{"compound": "Ca2PtPd3Al4", "space_group": "P-4m2", "system": "neutral Pt-on-Pd antisite (5-fold site), 30-atom cell, from the pure elements", "method": "r²SCAN", "formation energy E_f [eV]": -0.92}
{"compound": "IrGeP", "space_group": "Pmn21", "method": "HSE06", "electron effective mass m* [mₑ]": 0.65}